First-principles data

wurtzite Al₀.₆₇Sc₀.₃₃N co-doped with Ca (8.33% of cation sites) and Si (8.33% of cation sites), stress-free, one quasi-random Al24Sc16Si4Ca4N48 cell by r2SCAN+rVV10 => ε_11^S (static, ⊥ c) 10.07, κ_33 (static, fixed strain) 13.60
wurtzite AlN co-doped with Mg (8.33% of cation sites) and Sn (8.33% of cation sites), stress-free, one quasi-random Al40Mg4Sn4N48 cell by DFT (PBEsol) => ε_11^S (static, ⊥ c) 8.77, κ_33 (static, fixed strain) 10.67
wurtzite GaN co-doped with Li (12.5% of cation sites) and Si (25% of cation sites), stress-free, one quasi-random Ga30Si12Li6N48 cell by HSE06 hybrid DFT (remark: not checked against measurements) => ε_11^S (static, ⊥ c) 9.34, κ_33 (static, fixed strain) 10.32
wurtzite GaN co-doped with Ca (16.7% of cation sites) and Zr (16.7% of cation sites), stress-free, one quasi-random Ga32Ca8Zr8N48 cell by r2SCAN+rVV10 (remark: not checked against measurements) => ε_11^S (static, ⊥ c) 11.59, κ_33 (static, fixed strain) 14.35
wurtzite AlN co-doped with Mg (16.7% of cation sites) and Ti (16.7% of cation sites), (0001) film at -2% biaxial strain, one quasi-random Al32Mg8Ti8N48 cell by r2SCAN+rVV10 (remark: not checked against measurements) => ε_11^S (static, ⊥ c) 9.08, κ_33 (static, fixed strain) 10.88
wurtzite GaN co-doped with Be (12.5% of cation sites) and Sn (12.5% of cation sites), stress-free, one quasi-random Ga36Be6Sn6N48 cell by r2SCAN meta-GGA (remark: not checked against measurements) => ε_11^S (static, ⊥ c) 10.55, κ_33 (static, fixed strain) 11.82
wurtzite-type Al₀.₇₅Sc₀.₂₅N containing 4.17 at.% substitutional phosphorus on an anion basis, stress-free, one quasi-random Al36Sc12P2N46 cell by DFT-LDA => ε_11^S (static, ⊥ c) 10.05, κ_33 (static, fixed strain) 13.23
wurtzite AlN with In on 33.3% of the cation sites, (0001) film at -1% biaxial strain, one quasi-random Al32In16N48 cell by DFT-LDA (remark: not checked against measurements) => ε_11^S (static, ⊥ c) 9.22, κ_33 (static, fixed strain) 10.54
hexagonal wurtzite GaN with a cation-site Be fraction of 8.33% and an anion-site O fraction of 8.33%, stress-free, one quasi-random Ga44Be4N44O4 cell by r2SCAN+rVV10 (remark: not checked against measurements) => ε_11^S (static, ⊥ c) 10.20, κ_33 (static, fixed strain) 11.13
wurtzite AlN doped with 16.7% Sc on the cation sites, (0001) film at +3% biaxial strain, one quasi-random Al40Sc8N48 cell by r2SCAN meta-GGA (remark: not checked against measurements) => ε_11^S (static, ⊥ c) 9.18, κ_33 (static, fixed strain) 12.50
wurtzite AlN with Zn on 8.33% of the cation sites and Zr on 8.33% of the cation sites, (0001) film at +3% biaxial strain, one quasi-random Al40Zn4Zr4N48 cell by r2SCAN+rVV10 (remark: not checked against measurements) => ε_11^S (static, ⊥ c) 9.44, κ_33 (static, fixed strain) 12.76
wurtzite AlN with In on 8.33% of the cation sites, (0001) film at +3% biaxial strain, one quasi-random Al44In4N48 cell by DFT (PBEsol) (remark: not checked against measurements) => ε_11^S (static, ⊥ c) 9.23, κ_33 (static, fixed strain) 10.90